First-principles data

monoclinic SrCa3Mn8O16 [Pm, monoclinic], ion: Sr, by: vacancy, directions: 1
functional: a search for hops corrected in HSE06 (with a learned potential, which alone relaxed some or all structures)
remark: here with no correction for the supercell's size
Sr vacancy migration barrier along the lowest-energy path (HSE06): 0.45 eV